Simulation summary

In₂V₂O₇ (space group C2/m), double counting: fixed, bands: r2scan, kelvin: 600, wavelength: 633 by r2SCAN+DMFT at 600 K with no U on the anions and a fixed double counting, paramagnetic, from the conductivity under 0.5 eV (remark: as a metal, which may be false) → DMFT plasma frequency from the optical conductivity below 0.5 eV 1.51 eV